crystal	space group	case	theory	remark	result
BaGd2Se3	P-3m1	-	r2SCAN	not the ground state	lowest ω_opt(Γ) (< 0 if imaginary) 74.48 cm⁻¹
Ni4Co3Fe	Immm	biaxially strained by +1.6% in the (100) plane, cell otherwise fixed	PBEsol	-	net spin moment 1.3 Bohr magnetons per atom
As4SO7	P-1	under 4.5 GPa	r2SCAN+D3(BJ)	-	CBM effective mass 1.04 m_0
Fe3YPb2O8	P4/mmm	in the Ba2YFe3O8 lattice	GAM	-	D(E) averaged from about 0.4 eV below to about 0.4 eV above EF 0.260 states/eV per atom; spin polarization near EF -52.70 %; largest single-site spin moment (m_max) 3.959 μ_B
RbCuAg2Se2	C2/m	-	HISS+SOC	-	CBM effective mass 0.42 m_0
Al6GaSb4As3	R3m	-	PET-MAD-S 1.6 (machine-learned potential)	without LO-TO splitting	highest phonon wavenumber at q = 0 (without LO–TO splitting) 369 cm⁻¹
AlPbMn2	P4/mmm	-	r2SCAN	doubtful: the cells may differ in a second way, such as a distortion that only some of them made, so their differences needn't come from the stated change	largest single-site spin moment (m_max) 3.855 μ_B
MnCdGe	P4/nmm	-	r2SCAN	-	cell volume per atom 18 Å³/atom